Calculated properties

r2SCAN+rVV10//rev-vdW-DF2 run on the reaction CH3CH2CH3* → CH3CHCH3* + H* on Al-terminated Ni2Al3(10-11) (remark: the same calculation in rev-vdW-DF2 missed its lab check) finished: activation energy from the adsorbed reactant = 1.08 eV, ETS − E(gas-phase reactant) = 0.78 eV
ωB97M-V/SMD//B3LYP-D4 run on NH3-assisted SiH(OH)2-NHSiH3 + H2O reaction (aqueous Si–N cleavage, silicon nitride cluster model), 3 additional explicit water molecules, 1 M etchant, associative mechanism (remark: this method missed its lab check; the change with temperature is unreliable; ωB97M-V's Si-N barriers are far below those from measured etch rates) finished: Gibbs free energy barrier at 80 °C (largest rise from the reactants or any preceding minimum) = 69.8 kJ mol⁻¹, base-10 logarithm of the per-bond Eyring rate in s⁻¹ at 80 °C and an etchant concentration of 1 mol L⁻¹ = 2.5
rev-vdW-DF2 run on C2H2 on nitrogen-covered, Al-terminated θ-CuAl2(001) (N coverage 5.5 nm⁻²), supercell area of 1.46 nm² (remark: this method missed its lab check on clean surfaces; the surface itself rearranges; the layer rearranges into a higher form than its reference, and a lower one may exist; an adsorbed state may be short-lived) finished: binding energy to the surface (negative if bound) = -2.20 eV, change in adsorption energy relative to the clean surface (positive = weaker binding) = 0.03 eV
HSE06 hybrid DFT run on monoclinic zirconia, (Ga_Zr–Hf_Zr) defect complex, charge 0, spin 1/2, about C1 symmetry, nucleus: O with 1 Ga at 2.17 Å and 2 Zr at 2.28 to 2.29 Å, with the most spin (remark: a lower, rearranged state exists) finished: p contribution to the site's PAW-sphere spin magnetisation = 0.703 electrons